- Ag2InZr (Fm-3m, #225): r²SCAN second-order elastic constant C11 124 GPa, second-order elastic constant C12 110 GPa, second-order elastic constant C44 66.9 GPa
- ilmenite silver antimonate (R-3, #148): r²SCAN (remark: elastically unstable) second-order elastic constant C11 208 GPa, second-order elastic constant C12 114 GPa, second-order elastic constant C13 67.8 GPa, second-order elastic constant C33 115 GPa, second-order elastic constant C44 -4.8 GPa, second-order elastic constant C14 3.3 GPa
- As2O7Pd2 (C2/m, #12): r²SCAN second-order elastic constant C11 87.7 GPa, second-order elastic constant C12 48.2 GPa, second-order elastic constant C13 57.6 GPa, second-order elastic constant C22 217 GPa, second-order elastic constant C23 70.5 GPa, second-order elastic constant C33 84.3 GPa
- ErNi2B2 (C2/c): r²SCAN second-order elastic constant C46 -19.9 GPa
- MoNb2Ta (F-43m, #216): r²SCAN second-order elastic constant C11 303 GPa, second-order elastic constant C12 157 GPa, second-order elastic constant C44 23.8 GPa
- vanadium diantimonide (C2/m, #12): r²SCAN second-order elastic constant C11 182 GPa, second-order elastic constant C12 50.8 GPa, second-order elastic constant C13 14.7 GPa, second-order elastic constant C22 140 GPa, second-order elastic constant C23 60.2 GPa, second-order elastic constant C33 148 GPa
- C16H13ClN2S (P-1, #2): r2SCAN+rVV10 second-order elastic constant C24 3.1 GPa, second-order elastic constant C25 -3.0 GPa, second-order elastic constant C26 -4.4 GPa, second-order elastic constant C34 4.4 GPa, second-order elastic constant C35 -5.4 GPa, second-order elastic constant C36 -1.2 GPa
- C9H14CdN3NaO10 (P-1, #2): r2SCAN+rVV10 second-order elastic constant C24 4.4 GPa, second-order elastic constant C25 7.6 GPa, second-order elastic constant C26 16.8 GPa, second-order elastic constant C34 14.0 GPa, second-order elastic constant C35 9.2 GPa, second-order elastic constant C36 11.2 GPa
- GePd6Sr2 (C2/m, #12): r²SCAN second-order elastic constant C44 25.8 GPa, second-order elastic constant C55 39.5 GPa, second-order elastic constant C66 39.7 GPa, second-order elastic constant C15 6.1 GPa, second-order elastic constant C25 -2.3 GPa, second-order elastic constant C35 3.1 GPa
- CuC3NH4I (P-1, #2): r2SCAN+rVV10 second-order elastic constant C11 27.7 GPa, second-order elastic constant C12 10.8 GPa, second-order elastic constant C13 15.7 GPa, second-order elastic constant C22 31.2 GPa, second-order elastic constant C23 16.5 GPa, second-order elastic constant C33 47.9 GPa
- Ag2Ba2F7 (C2/m, #12): r²SCAN second-order elastic constant C44 14.9 GPa, second-order elastic constant C55 27.7 GPa, second-order elastic constant C66 15.1 GPa, second-order elastic constant C15 -19.5 GPa, second-order elastic constant C25 -16.6 GPa, second-order elastic constant C35 -7.4 GPa
- α-gadolinium sesquisulfide: r²SCAN second-order elastic constant C44 40.7 GPa, second-order elastic constant C55 42.9 GPa, second-order elastic constant C66 46.1 GPa
- potassium lead hexanitrocuprate(II) (Fmmm, #69): r²SCAN second-order elastic constant C44 6.1 GPa, second-order elastic constant C55 4.7 GPa, second-order elastic constant C66 9.2 GPa
- Hf2Ni3Si (P6_3/mmc, #194): r²SCAN second-order elastic constant C11 334 GPa, second-order elastic constant C12 108 GPa, second-order elastic constant C13 119 GPa, second-order elastic constant C33 370 GPa, second-order elastic constant C44 81.0 GPa
- As6Ca5Ga2 (Pbam, #55): r²SCAN second-order elastic constant C44 35.2 GPa, second-order elastic constant C55 30.5 GPa, second-order elastic constant C66 37.7 GPa
- Mn3Pt5 (Cmmm, #65): r²SCAN second-order elastic constant C11 284 GPa, second-order elastic constant C12 168 GPa, second-order elastic constant C13 154 GPa, second-order elastic constant C22 287 GPa, second-order elastic constant C23 154 GPa, second-order elastic constant C33 276 GPa
- Ag4NiSc5 (P4/mmm, #123): r²SCAN second-order elastic constant C11 129 GPa, second-order elastic constant C12 71.4 GPa, second-order elastic constant C13 79.2 GPa, second-order elastic constant C33 123 GPa, second-order elastic constant C44 44.4 GPa, second-order elastic constant C66 39.0 GPa
- Ba2Cu5Si4 (C2/m, #12): r²SCAN (remark: elastically unstable) second-order elastic constant C44 -0.7 GPa, second-order elastic constant C55 51.3 GPa, second-order elastic constant C66 39.6 GPa, second-order elastic constant C15 -16.8 GPa, second-order elastic constant C25 4.4 GPa, second-order elastic constant C35 7.5 GPa
- Ca2Mg7 (R-3m, #166): r²SCAN second-order elastic constant C11 64.2 GPa, second-order elastic constant C12 18.5 GPa, second-order elastic constant C13 13.7 GPa, second-order elastic constant C33 73.8 GPa, second-order elastic constant C44 23.5 GPa, second-order elastic constant C14 2.5 GPa
- Ge2TaTi2 (P4/mbm, #127): r²SCAN second-order elastic constant C11 317 GPa, second-order elastic constant C12 111 GPa, second-order elastic constant C13 107 GPa, second-order elastic constant C33 213 GPa, second-order elastic constant C44 111 GPa, second-order elastic constant C66 102 GPa
- Ir3Si2Y (P6/mmm, #191): r²SCAN second-order elastic constant C11 389 GPa, second-order elastic constant C12 102 GPa, second-order elastic constant C13 152 GPa, second-order elastic constant C33 444 GPa, second-order elastic constant C44 112 GPa
- Ge4Pd4Sc2Zr (Immm, #71): r²SCAN second-order elastic constant C44 62.6 GPa, second-order elastic constant C55 55.9 GPa, second-order elastic constant C66 76.4 GPa
- Pt4Si4Sr3 (Immm, #71): r²SCAN second-order elastic constant C11 178 GPa, second-order elastic constant C12 59.8 GPa, second-order elastic constant C13 91.8 GPa, second-order elastic constant C22 126 GPa, second-order elastic constant C23 74.4 GPa, second-order elastic constant C33 187 GPa
- Ca5Cu2Ir2O12 (P1, #1): r²SCAN second-order elastic constant C45 4.2 GPa, second-order elastic constant C46 11.8 GPa, second-order elastic constant C56 10.4 GPa